Simulation summary

| formula | case | theory | remark | result |
|---|---|---|---|---|
| a-In-Ga-O (cation ratio In:Ga = 1:1) | O atom (bonded to 3 In; 3.08 Å from the defect) at an O vacancy holding two H (charge 0; as two H on metals; the missing O was bonded to 2 In and 1 Ga; nearest metals Ga at 1.7 Å, In at 2.2 Å, In at 2.2 Å, In at 3.6 Å and Ga at 3.7 Å) | HSE06 on r2SCAN geometries | such values missed their lab check; a learned potential made the glass | oxygen-17 quadrupolar coupling C_Q 6.13 MHz |
| adsorbate-free Ni(111) surface | ordered monolayer of the thiol C8H18S (R-SH → RS* + ½ H2, R = octyl), areal density 3.85 nm⁻², 1-molecule supercell | rev-vdW-DF2 | this kind of calculation missed its lab check; such changes were mostly too negative | ΔΦ -1.37 eV |